Computed values

The band of the bend of OH bonded to In (mixed with the torsion of OH bonded to Si; Si-O stretch of OH bonded to In and Si; 2 modes per cell) at the reacting site before the step In-O-H* + HfCl4 → In-O-HfCl3* + HCl (earlier: InMe3 binds at O-H and loses Me as CH4, then H2O replaces the grafted group's Me with OH, releasing CH4 (twice)) on SiO₂(101) (α-cristobalite, 4.9 single silanols/nm²) (A_cell = 1.6 nm²) was studied in r2SCAN+rVV10 (remark: such values missed their lab check in r2SCAN+rVV10), where its ν̃_harm of the band's lowest-wavenumber component equals 845 cm⁻¹, its maximum harmonic wavenumber among the band's modes equals 877 cm⁻¹, its harmonic frequency ω seen with the IR field perpendicular to the surface plane equals 846 cm⁻¹ and its band position (harmonic, electric vector parallel to the surface) equals 869 cm⁻¹.
The band of the Si-N stretch of NH2 bonded to Si (mixed with the motion of the slab's own bonds; 4 modes per cell) at the reacting site before the step N-H* + HfCl4 → N-HfCl3* + HCl on a-Si₃N₄ surface (4.3 NH₂ nm⁻², 4.3 NH nm⁻²) (A_cell = 1.2 nm²) was studied in r2SCAN+rVV10 (remark: such values missed their lab check in r2SCAN+rVV10; one small patch, and a learned potential made the glass), where its ν̃_harm of the band's lowest-wavenumber component equals 770 cm⁻¹, its maximum harmonic wavenumber among the band's modes equals 839 cm⁻¹, its harmonic frequency ω seen with the IR field perpendicular to the surface plane equals 810 cm⁻¹ and its band position (harmonic, electric vector parallel to the surface) equals 789 cm⁻¹.